Simulation summary

a-InGaZnO4 at a low density of 4.75 g/cm³, Zn atom (bonded to 4 O; 3.79 Å from the defect) at an O vacancy holding one H (charge -1; as H on metal; the missing O was bonded to 2 In and 1 Ga; nearest metals Ga at 1.9 Å, In at 2.0 Å, In at 2.2 Å, Zn at 3.3 Å and Zn at 3.4 Å) / DFT-r2SCAN (remark: such values missed their lab check; a learned potential made the glass; the structure isn't a minimum in HSE06; metals trap two of the electrons, and in HSE06 such forms are almost never as stable as charge +1) / quadrupole coupling C_Q of ⁶⁷Zn: -27.4 MHz / field-gradient asymmetry η: 0.65